When rutile-phase TiO<sub>2</sub> in which, per 16 formula units, V occupies 4 of the Ti sites and 1 Ti site is left empty (lowest-energy configuration found, zero stress, space group C2) is calculated with r²SCAN+rVV10 (remark: not checked against measurements), the average bond length at the V sites is 1.760 Å, the minimum V bond distance d<sub>min</sub> is 1.639 Å, the effective CN of V atoms is 3.7, the maximum atomic displacement of V relative to its ideal position is 0.26 Å, the average bond length at the Ti sites is 1.946 Å and the minimum Ti bond distance d<sub>min</sub> is 1.850 Å.